Simulation summary

## NaMnO2 [Pmmn]
hybrid DFT (HSE06) results
calculated band gap: 3.42 eV